According to r²SCAN+rVV10 shifted to the HSE06 gap, PS2 (C2) has a refractive index at 589 nm normal to the ab plane of 2.44, an index of refraction for b-polarized light (589 nm) of 2.61 and a refractive index at 589 nm for light polarized along a of 2.95.

At the r²SCAN shifted to the HSE06 gap level, LiSiBS4 (I-4) shows an ordinary refractive index at 589 nm of 2.33 and a n_c(589 nm) of 2.31.

At the r²SCAN shifted to the HSE06 gap level, BiSc2OsO8 (Cmmm) shows a refractive index at 589 nm for light polarized along a of 3.31, an index of refraction for b-polarized light (589 nm) of 2.81 and a n_c(589 nm) of 3.15.

According to r²SCAN shifted to the HSE06 gap, ordered K1.5Na0.5ZnGe (Pm) has a refractive index at 589 nm for light polarized at 35° to a of 3.65, an index of refraction for b-polarized light (589 nm) of 5.01 and a refractive index n for 589 nm light polarised at 50° to the c axis of 4.93.

According to r²SCAN+rVV10 shifted to the HSE06 gap, MgGeF4 (C2) has a refractive index at 589 nm for light polarized along a of 1.55, a refractive index at 589 nm normal to the ab plane of 1.59 and an index of refraction for b-polarized light (589 nm) of 1.63.

At the r²SCAN+U shifted to the HSE06 gap level, CaMg14CoO16 (P4/mmm) shows an ordinary refractive index at 589 nm of 1.74 and a n_c(589 nm) of 1.76.

At the r²SCAN shifted to the HSE06 gap level, LaCu2CmO4 (P-3m1) shows an ordinary refractive index at 589 nm of 2.22 and a n_c(589 nm) of 2.07.

According to r²SCAN shifted to the HSE06 gap, Bi2S6O21 (P-1) has a refractive index n for 589 nm light polarised at 47° to the c axis of 1.74, a refractive index at 589 nm for light polarized at 40° to a of 1.75 and an index of refraction at 589 nm for polarization perpendicular to the ac-plane of 1.77.

At the r²SCAN+U shifted to the HSE06 gap level, MnV(P2O7)2 (P1) shows an index of refraction at 49° to the b-axis for a wavelength of 589 nm of 1.97, a refractive index n for 589 nm light polarised at 40° to the c axis of 2.50 and a refractive index at 589 nm for light polarized at 39° to a of 2.86.

At the r²SCAN+U shifted to the HSE06 gap level, Co2Ti3V(PO4)6 (P1) shows an index of refraction at 36° to the b-axis for a wavelength of 589 nm of 0.93, a refractive index at 589 nm for light polarized at 54° to a of 1.89 and a refractive index n for 589 nm light polarised at 57° to the c axis of 1.89.

According to r²SCAN+U shifted to the HSE06 gap, TiVO4 (Cm) has a refractive index at 589 nm for light polarized at 6° to a of 2.28, an index of refraction for b-polarized light (589 nm) of 2.41 and a refractive index (589 nm, nearly ⊥ ab plane) of 2.57.

According to r²SCAN+U shifted to the HSE06 gap, Ba2CeFe2O6 (R-3m) has an ordinary refractive index at 589 nm of 2.13 and a n_c(589 nm) of 2.30.

According to r²SCAN+rVV10 shifted to the HSE06 gap, TlHg2TcCl8 (P-1) has an index of refraction at 50° to the b-axis for a wavelength of 589 nm of 2.86, a refractive index at 589 nm for light polarized at 23° to a of 2.08 and a refractive index (589 nm, nearly ⊥ ab plane) of 2.41.

At the r²SCAN+U shifted to the HSE06 gap level, LiFe(SeO3)2 (I-42d) shows an ordinary refractive index at 589 nm of 1.89 and a n_c(589 nm) of 1.96.

At the r²SCAN shifted to the HSE06 gap level, AgSnTeO6 (C2/c) shows an index of refraction for b-polarized light (589 nm) of 2.44, a refractive index at 589 nm for light polarized at 43° to a of 2.71 and a refractive index n for 589 nm light polarised at 44° to the c axis of 4.82.

According to r²SCAN shifted to the HSE06 gap, Li3LaBi2S6 (C2/m) has a refractive index at 589 nm normal to the ab plane of 2.92, a refractive index at 589 nm for light polarized along a of 3.05 and an index of refraction for b-polarized light (589 nm) of 3.09.

According to r²SCAN+rVV10 shifted to the HSE06 gap, CaIn2Te4 (I4/m) has an ordinary refractive index at 589 nm of 3.08 and a n_c(589 nm) of 3.47.

According to r²SCAN+rVV10 shifted to the HSE06 gap, C12H20N2O6 (P-1) has a refractive index at 589 nm for light polarized at 54° to a of 1.51, a refractive index at 589 nm for light polarized at 43° to a of 1.65 and a refractive index n for 589 nm light polarised at 35° to the c axis of 1.70.

At the r²SCAN+rVV10 shifted to the HSE06 gap level, CsLiNpBr5 (P-1) shows a refractive index n for 589 nm light polarised at 17° to the c axis of 1.77, an index of refraction at 32° to the b-axis for a wavelength of 589 nm of 1.78 and a refractive index at 589 nm for light polarized at 55° to a of 1.81.

According to r²SCAN shifted to the HSE06 gap+SOC, NaMg2NpO6 (R3) has an ordinary refractive index at 589 nm of 2.11 and a n_c(589 nm) of 2.06.

According to r²SCAN+rVV10 shifted to the HSE06 gap, C11H18N2O3S2 (P-1) has a refractive index n for 589 nm light polarised at 49° to the c axis of 1.61, a refractive index n for 589 nm light polarised at 42° to the c axis of 1.77 and a refractive index at 589 nm for light polarized at 24° to a of 1.88.

According to r²SCAN+rVV10 shifted to the HSE06 gap, ordered InAs0.25P0.75 (Amm2) has a refractive index at 589 nm for light polarized along a of 3.51, an index of refraction for b-polarized light (589 nm) of 3.50 and a n_c(589 nm) of 3.50.

According to r²SCAN shifted to the HSE06 gap, Na3Ca2NbS6 (C2/m) has a refractive index n for 589 nm light polarised at 31° to the c axis of 3.00, an index of refraction for b-polarized light (589 nm) of 3.18 and a refractive index at 589 nm for light polarized at 12° to a of 3.23.

At the r²SCAN+U shifted to the HSE06 gap level, NiIrO4 (P2/c) shows a refractive index at 589 nm for light polarized at 23° to a of 4.01, an index of refraction for b-polarized light (589 nm) of 3.74 and a refractive index n for 589 nm light polarised at 24° to the c axis of 4.42.